Simulation summary

crystal  symmetry  case  method  remark  result
cubic CO4Si  F-43m  -  SevenNet-l3i5 (machine-learned potential)  -  longitudinal sound velocity v_l (polycrystalline) 11.76 km/s; transverse sound velocity v_t of the polycrystalline aggregate 5.800 km/s; Debye temperature (elastic) 814.3 K
cubic Br6K2Se  Fm-3m  [111] axis strained by +2%, remaining dimensions unchanged  HSE06@PBE  -  calculated band gap 2.5 eV
trigonal AlCoPd2  P3m1  at 2.5 GPa  EAM (force field)  doubtful: it relaxed to a cell whose proportions differ from the given one's by over 8%  V/N 14 Å^3/atom
monoclinic Ag3AuCu2Sn2  Pm  (010) biaxial strain, ε = +1.5%  PW91  doubtful  energy relative to the unstrained structure 2.226 meV/atom
Au2SO4  -  sheet  DFT (PBE)  -  length of lattice vector b 11.32 Å; average nearest-neighbour interatomic distance 1.658 Å; distance between the outermost atomic planes 1.822 Å
monoclinic AlGaInN3  Cm  [100] axis strained by +3%, remaining dimensions unchanged  DFT (PBE)  -  CBM effective mass 0.14 mₑ
orthorhombic GePdPtSiTi2  Pmm2  -  DFT (PBEsol)  -  V/N 17 Å^3/atom
cubic KMo2O4  Fd-3m  -  DFT (PBEsol)  not the ground state  calculated band gap 0.0 eV
rhombohedral ordered Hf0.2Ti0.8N  R-3m  (0001) biaxial strain, ε = -2%  PET-OMAD-S (machine-learned potential)  -  V/N 9 Å^3/atom
monoclinic ordered MoS0.5SeTe0.5  Pm  -1% uniaxial deformation along [010]  PET-OMat-S+D3(BJ) (machine-learned potential)  -  energy relative to the unstrained structure 0.988 meV/atom; σ (uniaxial, tension positive) -1.575 GPa
cubic CaO6ReScSr  F-43m  -  vdW-DF2  -  DOS within ~0.2 eV of E_F 0.430 states/eV per atom; spin polarization P close to the Fermi level 25.76 %; maximum atom-resolved spin moment 0.489 μB
SnSi13  R3  on the lattice of GeSi13  DFT (PBEsol)  -  polycrystalline shear modulus in the Voigt-Reuss-Hill approximation 57.96 GPa; modulus of elasticity (Hill average) 145.9 GPa; single-crystal elastic constant C11 185.5 GPa; single-crystal elastic constant C12 62.73 GPa; single-crystal elastic constant C13 54.13 GPa